DFT results

crystal, case, theory, remark, result
an O vacancy in amorphous In-Ga-Zn oxide (In:Ga:Zn = 2:1:3), 162-atom sample no. 2, HSE06 hybrid DFT, a learned potential made the glass; not checked against measurements; corrected for the glass's own relaxation, "macroscopic migration barrier, highest saddle on the easiest long-range path minus deepest-site energy, q = +2 0.94 eV"
interstitial H in amorphous Ga-Zn oxide (Ga:Zn = 1:2), 156-atom sample no. 5, r2SCAN meta-GGA, "a learned potential made the glass; the activation energy is too high, to judge by measurements", "macroscopic migration barrier, highest saddle on the easiest long-range path minus deepest-site energy, q = +1 1.41 eV"
H at an interstitial site in amorphous In-Ga-Zn oxide (In:Ga:Zn = 1:4:1 at. ratio), "number of atoms: 174, sample index: 7", HISS, "a learned potential made the glass; the activation energy is too high, to judge by measurements", "macroscopic migration barrier, highest saddle on the easiest long-range path minus deepest-site energy, q = +1 1.45 eV"
interstitial H in amorphous Ga-Zn-O with an Ga/Zn atomic ratio of 5/1, "number of atoms: 174, sample index: 8", HSE06 hybrid DFT, "a learned potential made the glass; the activation energy is too high, to judge by measurements", "macroscopic migration barrier, highest saddle on the easiest long-range path minus deepest-site energy, q = +1 1.41 eV"
V_O in amorphous Ga-Zn-O (Ga:Zn = 1:1 at. ratio), "number of atoms: 162, sample index: 7", r2SCAN meta-GGA, a learned potential made the glass; not checked against measurements, "macroscopic migration barrier, highest saddle on the easiest long-range path minus deepest-site energy, q = +2 1.69 eV"
an O vacancy in amorphous In-Ga-Zn oxide (In:Ga:Zn = 4:1:1), 174-atom sample no. 5, HSE06 (relaxed in HSE06), a learned potential made the glass; not checked against measurements; the highest saddle's energy is only estimated; a lower path may be missing, "macroscopic migration barrier, highest saddle on the easiest long-range path minus deepest-site energy, q = +2 1.64 eV"
an O vacancy in amorphous In-Ga-Zn oxide (In:Ga:Zn = 2:3:1), 174-atom sample no. 2, HISS, a learned potential made the glass; not checked against measurements; the highest saddle's energy is only estimated; corrected for the glass's own relaxation, "macroscopic migration barrier, highest saddle on the easiest long-range path minus deepest-site energy, q = +2 2.27 eV"
interstitial H in amorphous In-Ga-Zn oxide (In:Ga:Zn = 2:1:1), 171-atom sample no. 2, HSE06 (relaxed in HSE06), "a learned potential made the glass; the activation energy is too high, to judge by measurements", "macroscopic migration barrier, highest saddle on the easiest long-range path minus deepest-site energy, q = +1 1.21 eV"